amorphous SiO2 with 4.1 OH per nm², band of the Si-O stretch of OH bonded to Hf and Si (one mode per cell) at the reacting site after the step (O)2HfCl2* + H2O → (O)2HfCl(OH)* + HCl (earlier: HfCl4 binds at O-H and loses Cl as HCl, then the grafted group loses Cl as HCl to another O-H), 1.5 nm² cell | GGA-PBEsol (remark: not checked against measurements; one small patch, and a learned potential made the glass; the product may have lower forms; rough, from few k-points) | infrared intensity (per cell, summed over both in-plane directions): 340 km/mol
(0001)-oriented β-Si<sub>3</sub>N<sub>4</sub> with 6.0 NH<sub>2</sub> and 6.0 NH surface species per nm², band of the free N-H stretch of hydrogen-bonded NH2 bonded to Hf and Si (the lower in wavenumber of 2 such; one mode per cell) at the reacting site after the step N-HfCl(NH2)2* + NH3 → N-Hf(NH2)3* + HCl (earlier: HfCl4 binds at N-H and loses Cl as HCl, then NH3 replaces the grafted group's Cl with NH2, releasing HCl (twice)), A<sub>cell</sub> = 1.5 nm² | r²SCAN+rVV10 (remark: not checked against measurements; the product may have lower forms) | infrared intensity (per cell, field normal to the surface): 3.9 km/mol
H-terminated Si(110) (apart from the reaction site), band of the Si-Cl stretch of Cl bonded to Si (mixed with the motion of the slab's own bonds; 3 modes per cell) at the reacting site after the step SiH2Cl2(g) → SiH2Cl* + Cl* (at two bonded surface atoms (bare Si and bare Si)), A<sub>cell</sub> = 1.3 nm² | r²SCAN+rVV10 (remark: not checked against measurements; the product may have lower forms) | infrared intensity (per cell, field normal to the surface): 39 km/mol
bare W(110), band of the C-H stretch of CH bonded to two C and W (the 2nd highest in wavenumber of 3 such; one mode per cell) at the reacting site after the step aniline → NHPh* + H* (aniline dissociates at a bond to H), 1.1 nm² cell | r²SCAN+rVV10 (remark: not checked against measurements; the product may have lower forms) | infrared intensity (per cell, field normal to the surface): 1.4 km/mol
bare GaN(10-10), band of the antisymmetric deformation of CH3 bonded to N (mixed with the umbrella of CH3 bonded to N; 17 modes per cell) at the reacting site after the step Hf(NMe2)4 → Hf(NMe2)3* + NMe2*, 1.0 nm² cell | rev-vdW-DF2 (remark: not checked against measurements; the product may have lower forms) | infrared intensity (per cell, field normal to the surface): 18 km/mol
a-InGaZnO<sub>4</sub> surface at a coverage of 6.9 OH/nm², band of the bend of OH bonded to Ga (2 modes per cell) at the reacting site before the step O-H* + O-SiH2(NHtBu)* → (O)2SiH2* + tBuNH2 (earlier: SiH2(NHtBu)2 binds at O-H and loses NHtBu as tBuNH2), A<sub>cell</sub> = 1.2 nm² | rev-vdW-DF2 (remark: not checked against measurements; one small patch, and a learned potential made the glass) | infrared intensity (per cell, field normal to the surface): 5.3 km/mol
hydroxylated monoclinic HfO<sub>2</sub>(-111) slab carrying 2.3 bridging and 2.3 terminal OH groups per square nanometer, band of the Mo-O stretch of O bonded to three Hf and Mo (mixed with the symmetric Mo-F stretch of F bonded to Hf and Mo; one mode per cell) at the reacting site after the step O-H* + MoF6 → O-MoF5* + HF, A<sub>cell</sub> = 1.3 nm² | GGA-PBEsol (remark: not checked against measurements; other bonds also changed, which the equation doesn't show; the product may have lower forms; rough, from few k-points) | infrared intensity (per cell, summed over both in-plane directions): 56 km/mol
hydroxylated (0001) surface of hexagonal La<sub>2</sub>O<sub>3</sub> with 10.0 OH groups per square nanometer, band of the O-H stretch of weakly hydrogen-bonded OH bonded to three La (the higher in wavenumber of 2 such; one mode per cell) at the reacting site after the step O-HfCl3* + H2O → O-HfCl2(OH)* + HCl (earlier: HfCl4 binds at O-H and loses Cl as HCl), A<sub>cell</sub> = 1.2 nm² | r²SCAN+rVV10 (remark: not checked against measurements; one of several forms of this termination; the product may have lower forms) | infrared intensity (per cell, field normal to the surface): 14 km/mol
α-Al<sub>2</sub>O<sub>3</sub>(0001) (hydroxylated, bridging OH: 15.3 nm⁻²), band of the O-H stretch of OH bonded to two Al (the lower in wavenumber of 2 such; one mode per cell) at the reacting site before the step O-H* + RuCp2 → O-Ru(C5H5)* + CpH, A<sub>cell</sub> = 1.4 nm² | GGA-PBEsol (remark: not checked against measurements; rough, from few k-points) | infrared intensity (per cell, summed over both in-plane directions): 27 km/mol
bare Ru(0001) surface, band of the in-plane vibration of H bonded to three Ru (the higher in wavenumber of 2 such; one mode per cell) at the reacting site after the step EtSH → SEt* + H* (EtSH dissociates at a bond to H), A<sub>cell</sub> = 1.0 nm² | rev-vdW-DF2 (remark: not checked against measurements; the product may have lower forms) | infrared intensity (per cell, field normal to the surface): 0.6 km/mol
hydrogen-terminated germanium (111) with one hydrogen atom on every surface atom, band of the bend of GeH bonded to three Ge (8 modes per cell) at the reacting site after the step Ge-H* + SiMe3(NMe2) → Ge-SiMe3* + HNMe2, A<sub>cell</sub> = 1.2 nm² | rev-vdW-DF2 (remark: not checked against measurements; the product may have lower forms) | infrared intensity (per cell, field normal to the surface): 0.6 km/mol
bare Ir(111) surface, band of the antisymmetric C-H stretch of CH3 bonded to Ir (2 modes per cell) at the reacting site after the step SiMe3* → SiMe2* + Me* (earlier: SiMe3(NMe2) dissociates at its bond to NMe2), A<sub>cell</sub> = 1.0 nm² | GGA-PBEsol (remark: not checked against measurements; the product may have lower forms) | infrared intensity (per cell, field normal to the surface): 0.2 km/mol
bare Mo(110), band of the rock of CH3 bonded to three Mo (the higher in wavenumber of 2 such; one mode per cell) at the reacting site after the step InMe3 → InMe2* + Me*, 1.1 nm² cell | GGA-PBEsol (remark: not checked against measurements; the product may have lower forms) | infrared intensity (per cell, field normal to the surface): 0.0 km/mol